Formula; System; Functional; Remark; Bader charge on N in the ground state [e]; Q_Bader of N (final state, incl. core-hole charge) [e]; Full span of initial-state N 1s XPS shifts within the set of like atoms (highest − lowest) [eV]
β-Si3N4(0001) slab terminated by 6.0 NH2 and 6.0 NH per square nanometer of surface; "surface N atom (bonded to 2 H and Si, and to Al of the adsorbate; donating an H bond to N; level with the adsorbate-free surface's top heavy atom; one of 2 alike) beside the adsorbed product of the step N-AlMeCl* + NH3 → N-AlCl(NH2)* + CH4 (earlier: AlMe2Cl monomer binds at N-H and loses Me as CH4), at a coverage of 0.67/nm²"; r²SCAN on r²SCAN+rVV10 geometries; the product may have lower forms; -1.70; -1.48; 0.07